Computed values

P at the Te position (site 2 of 4) in Sb6S2Te7 (C2/m, no. 12) (1 out of 21) was studied in PBEsol+D3(BJ), where its calculated HOMO-LUMO gap equals 0.000 eV.
Within DFT-HSE06, Bi at the Si position in cubic barium disilicide (1 out of 32) (remark: doubtful) is found to have a calculated HOMO-LUMO gap of 0.073 eV.
Within DFT (LDA), CoGeTe (Pbca, no. 61) is found to have a calculated HOMO-LUMO gap of 0.030 eV.
Within DD-PBE0, Bi substituting for S (site 1 of 2) in SrCa5S6 (C2/m) (1 in 18) is found to have a calculated HOMO-LUMO gap of 1.239 eV, a total magnetization of the cell of 1 μB and a largest local magnetic moment (spin contribution) of 0.372 μB.
A neutral As monovacancy (site 3 of 4) in In5Ga3As4Sb4 (P1, no. 1) (32 atoms/cell) was studied in DFT-r2SCAN, where its calculated HOMO-LUMO gap equals 0.000 eV.
Within DFT-PBEsol, Se at the Si position in Mg2Si (magnesium silicide) (Fm-3m, no. 225) (1 out of 16) is found to have a calculated HOMO-LUMO gap of 0.000 eV.
A neutral Sb vacancy (site 2 of 2) in InAl3As2Sb2 (R3m) (32-atom cell) was studied in AM05 (remark: doubtful: a missing or small moment may come from starting with too little spin, or none), where its calculated HOMO-LUMO gap equals 0.000 eV.
CdHg5Te6 (P3m1, no. 156) was studied in DFT-r2SCAN, where its calculated HOMO-LUMO gap equals 0.000 eV.
Cd at the Ag position in Ag2SnSSe2 (Cm, no. 8) (1 out of 12) was studied in DFT-PBEsol, where its calculated HOMO-LUMO gap equals 0.000 eV.
Within TM, C at the Ge position (site 7 of 11) in ordered Sn0.125Ge0.6875Si0.1875 (Pm, no. 6) (1 out of 22) is found to have a calculated HOMO-LUMO gap of 0.000 eV.
Within DFT-r2SCAN, ordered InAs0.5Sb0.5 (Cm, no. 8) is found to have a calculated HOMO-LUMO gap of 0.000 eV.
A neutral Te-on-Cd antisite defect (site 2 of 4) in Cd4Zn4Se7Te (Pm, no. 6) (32 atoms/cell) was studied in GAM, where its calculated HOMO-LUMO gap equals 0.045 eV.
Within DFT-HSE06, Si substituting for Ga (site 1 of 2) in HfTiFe2Ir2Ga2 (P-4m2) (1 in 8) is found to have a calculated HOMO-LUMO gap of 0.000 eV, a total magnetization of the cell of 1 μB and a largest local magnetic moment (spin contribution) of 0.652 μB.
Al substituting for Ge (site 2 of 4) in Sn5Ge4Si7 (Pm) (25% Al) was studied in MS2, where its calculated HOMO-LUMO gap equals 0.000 eV.
A neutral Al monovacancy (site 2 of 4) in GaAl2N2P (P1, no. 1) (24 atoms/cell) was studied in r2SCAN+rVV10, where its calculated HOMO-LUMO gap equals 0.000 eV.
I at the S position (site 1 of 6) in ordered ZnS0.75Se0.25 (Cm, no. 8) (1 out of 12) was studied in DFT-HSE06, where its calculated HOMO-LUMO gap equals 0.000 eV.